Calculated properties

O-deficient site (V_O) with 2 H added, close to the a-HfO2/a-Al2O3 interface, 0.1 Å deep in a-Al2O3, measured from interface 1 by HSE06 (remark: one site in one model; a lower structure may be missing; the passivant doesn't stay bonded at the defect; binding against interstitial H probably comes from the glass's unlike sites, not an attraction; includes a wider rearrangement of the stack; not checked against measurements) → EB (bound if positive) relative to 2 separate interstitial H atoms at 4.6 Å in a-Al2O3, for EF = E_midgap(a-HfO2) 0.45 eV